Crystal	Symmetry	Method	Remark	Compression modulus [GPa]
CsKH2Br4	I422	vdW-DF3-opt2	-	14
MgCu3Ga2	P6_3/mmc	PET-OMat-S (machine-learned potential)	-	89
MgCd5Y3Ag3	Imm2	PBEsol	-	74
Hf5Ti3C8	C2/m	PET-OMat-S (machine-learned potential)	-	215
Pd2NiAu3Sn6	C2/m	PBEsol	-	108
CaLa3Pt2	Pmc2_1	PET-OMat-S (machine-learned potential)	-	48
Ag2Cu7Al3	Imm2	EAM (force field)	-	107
PdPb2	I4/mcm	MACE-MPA-0 (machine-learned potential)	-	61
double perovskite MgLa2PtO6	-	MACE-MPA-0 (machine-learned potential)	-	140
Nb5W2	I4/mmm	PET-OMat-S (machine-learned potential)	-	200
Ag2CdSiS4	I-42m	PET-MAD-S 1.6 (machine-learned potential)	-	60
MnCo4Te6	R-3	PET-OMat-S (machine-learned potential)	not the ground state	78